Q: What does DFT-PBEsol give for the Mo impurity on the (110) surface of cubic W (space group Im$\bar{3}$m) (unreconstructed vicinal (5 4 $\bar{1}$) surface, steps along [1$\bar{1}$1], terrace width 11.6 Å, one Mo per 8.2 Å of step length, Mo substituting for a step-edge W atom)?
A: The Mo site moment, m(Mo) is 0.0 μB.